Computed values

Ge1 Na1 Sb1 (No. 186), -1% biaxial strain parallel to (0001) | PET-OMat-S (machine-learned potential) | average volume per atom 28.2 Å3/atom
YZrIr2Al (I-4m2), +1.2% uniaxial strain along [001] | r2SCAN+SOC | average volume per atom 19.9 Å3/atom